DFT results

## cubic ZrC
PBEsol results
near-Fermi-level density of states (DOS, window half-width ≈ 0.4 eV): 0.159 states/eV per atom

## Ga4 S1 Se1 Te2 (Cm, monoclinic), free-standing 2D crystal, 2 layers
PBE+D3(BJ) results
remark: doubtful
ionization potential: 5.26 eV

## W3MoS4Te4 (Pm)
r2SCAN+D3(BJ) results
atomic volume: 21.7 Å^3/atom

## 6R-TaS2 (R3m, rhombohedral), Se-for-S substitution (Se_S) (site 4 of 4), 1 in 16
optB88-vdW results
near-Fermi-level density of states (DOS, window half-width ≈ 0.4 eV): 0.497 states/eV per atom

## Ge1 Mg4 N8 Si2 Sn1 (P1, triclinic), neutral Mg-on-Si antisite (Mg_Si) (site 2 of 2), 32-atom cell
r2SCAN results
total spin magnetic moment of the cell: 2 μ_B
largest single-site spin moment (m_max): 0.310 μ_B

## Ge (P43212), neutral F interstitial, 24-atom cell, from the pure elements
r2SCAN results
remark: doubtful: it includes the strain energy of another functional's geometry
energy of formation: -2.11 eV

## Ge1 Sb1 Sc1 Se4 (R3m, rhombohedral), free-standing 2D crystal, 1 layer
PBE+D2 results
remark: doubtful: it includes the strain energy of another functional's geometry
ΔH_f: -0.41 eV/atom

## CoNiAs2 (Pnnm)
PBE results
remark: doubtful
ΔH_f: -0.27 eV/atom

## Cd1 In4 O8 Zn1 (F-43m, cubic)
PBEsol results
isotropic aggregate V_S: 2.728 km/s
Debye temperature from elastic wave velocities: 384.5 K

## AuAgTe4 (P2/c), S substituting for Te (3-fold site), 1 in 16
PBEsol results
average distance from the impurity site to the 3 nearest atoms: 2.501 Å

## Mo2S3Se (P3m1), neutral Mo interstitial, 24-atom cell, from the pure elements
MACE-MPA-0 (machine-learned potential) results
remark: doubtful: it includes the strain energy of another functional's geometry
energy of formation: 1.67 eV

## C3 Hf1 Nb2 Ta1 (R3m, rhombohedral)
PBE results
cell parameter a: 3.170 Å
lattice constant c: 31.07 Å

## MgSiO3 (C2/m), (100) surface, 18.9 Å film
PBE results
ionization potential: 7.70 eV

## ordered In0.25Ga0.75P (11-20) surface (P3m1, trigonal), 5.9 Å film
r2SCAN results
remark: doubtful: it includes the strain energy of another functional's geometry
surface energy σ: 0.76 J m⁻²

## As4 Mo5 (110) surface (I4/m, tetragonal), 6.8 Å film
PBEsol results
average nearest-neighbor distance: 2.536 Å
film thickness measured between the outermost atomic centers: 4.757 Å
separation of the closest pair of atoms: 2.500 Å

## C1 Hf2 N2 Ti1 (P3m1, trigonal), Si-for-C substitution (Si_C), 1 in 4
r2SCAN results
substitutional energy: 3.99 eV

## Ga2 In1 P3 (010) surface (Imm2, orthorhombic), 11.8 Å film
HSE06@PBE results
ionization potential: 5.71 eV

## ordered ZnS0.5Se0.5 (P3m1, trigonal), neutral Zn-site vacancy (V_Zn) (site 4 of 6), 48-atom cell, from the pure elements
LDA results
remark: doubtful: it includes the strain energy of another functional's geometry
energy of formation: 3.72 eV

## TaSiC2 (P3m1), In substituting for Ta (site 2 of 4), 25% In
LAK results
near-Fermi-level density of states (DOS, window half-width ≈ 0.4 eV): 0.223 states/eV per atom

## Al1 As1 Ga1 N1 (P3m1, trigonal), neutral H at an interstitial site (H_i), 36-atom cell, from the pure elements
LDA results
remark: doubtful: it includes the strain energy of another functional's geometry
energy of formation: -0.67 eV

## S4 Se1 Ta2 (C2/m, monoclinic)
PBE+D3(BJ) results
calculated band-gap energy: 0.00 eV

## MnO2, (100) film, about 9 Å thick, with S for the outermost O
LDA results
work function Φ: 6.01 eV

## Li2 Nb1 O6 Ta1 (R3, rhombohedral), Zr-for-Nb substitution (Zr_Nb), 1 in 4
PBEsol results
cell parameter a: 5.229 Å
lattice constant c: 14.18 Å
average distance from the impurity site to the 6 nearest atoms: 2.095 Å
atomic volume change ΔΩ/Ω_0: 1.029 %

## hexagonal La2O3 (P-3m1), (0001) surface, 6.0 Å film
PBEsol results
average nearest-neighbor distance: 2.409 Å
film thickness measured between the outermost atomic centers: 4.160 Å
separation of the closest pair of atoms: 2.337 Å